Calculated properties

When CdZn$_3$O$_4$ [Amm2] is calculated with SevenNet-l3i5 (machine-learned potential), the E$_{form}$ is -1.3 eV/atom.
We ran GGA-PBEsol on B1 BeTe and found that its bulk modulus B$_0$ is 74 GPa. Experimentally, BeTe (F-43m) has a bulk modulus of 66.8 GPa.
We ran MACE-MPA-0 (machine-learned potential) on MnCoPtNi [Pmmm] and found that its Voigt–Reuss–Hill shear modulus is 105.4 GPa, its polycrystalline Young's modulus (Hill) is 268.6 GPa, its Poisson's ratio ν$_H$ in the Hill approximation is 0.274, its longitudinal sound velocity v$_l$ (polycrystalline) is 5.340 km/s, its polycrystalline transverse sound velocity is 2.980 km/s and its θ$_D$^el is 421.7 K.
When AgAuTe [Cmcm] (uniaxial [001] strain of -4.5%) is calculated with PET-OMat-S+D3(BJ) (machine-learned potential) (remark: doubtful: it relaxed to a cell whose proportions differ from the given one's by over 8%; without LO-TO splitting), the highest phonon wavenumber at q = 0 (without LO–TO splitting) is 183 cm-1.
When a 2D sheet of SnGeSb$_4$S$_8$ is calculated with HSE03, the EA is 4.9 eV.
We ran PBE+D3(BJ) on Mg$_3$ZnO$_4$ [Pm-3m] (applied [001]–[110] shear of +3.6%) and found that its lowest zone-center optical phonon frequency (negative if imaginary) is 182.9 cm-1.
When Ca$_5$Co$_2$Hg [I4/mcm] is calculated with GGA-PBE, the cell length a is 7.686 Å and the c-axis length is 14.91 Å.
When anti-Ruddlesden-Popper Ca4Sb2O [I4/mmm] is calculated with PBE+D3, the calculated E$_g$ is 0.9 eV.
We ran GGA-PBEsol on GeTiO$_4$ [F-43m] and found that its effective mass of electrons is 4.28 m_0.
When Co$_2$SiO$_5$ [Cmc2$_1$] is calculated with PBE+U, the net spin moment is 0.0 μB per atom.
We ran DFT-LDA on NiAs-type CrSb [P6$_3$/mmc] (at p = 5 GPa) and found that its change in cell volume is -4.128 %.
We ran HSE06@PBE on InAlSb$_2$ [R3m] (applied [1-100]–[0001] shear of +4.5%) and found that its calculated smallest valence-to-conduction band gap at the same k-point is 0.660 eV.
We ran GGA-PBE on SnSiGe2 [I-42d] (+1.5% biaxial strain in the (001) plane) (remark: doubtful: the gap is so narrow that the bands may be inverted) and found that its effective mass of electrons is 0.02 m_0.
When GeSi4C4Sn [P3m1] (-0.75% biaxial strain in the (0001) plane) is calculated with DFT-LDA (remark: doubtful), the N(E) within ~0.2 eV of E$_F$ is 0.187 states/eV per atom.
When a 2D sheet of Cr$_3$Se$_4$ (uniaxial Δa/a$_0$ = +2%, with a the shortest lattice vector) is calculated with HSE06 hybrid DFT, the net spin moment is 1.4 μB per atom.
When Al$_2$NP [P-3m1] is calculated with DFT-LDA, the N(E) within ~0.2 eV of E$_F$ is 0.282 states/eV per atom and the average Fermi velocity is 10.37 10⁵ m/s.